Calculated properties

- Cs2RbCr2Br7 [I4/mmm, No. 139]: r²SCAN+U+rVV10 quadrupole coupling size (Rb) 0.393 MHz, highest NQR line (Rb) 0.197 MHz, field gradient Vzz (Cr) -0.65 ×10²¹ V/m², field gradient's asymmetry (Cr) 0.00, quadrupole coupling size (Cr) 2.37 MHz, highest NQR line (Cr) 1.19 MHz
- ordered Sr0.5Ca0.5SnO3 [Pmn21, No. 31]: DFT-r2SCAN quadrupole coupling size (Ca) 2.18 MHz, highest NQR line (Ca) 0.466 MHz, field gradient Vzz (Sn) 1.26 ×10²¹ V/m², field gradient's asymmetry (Sn) 0.84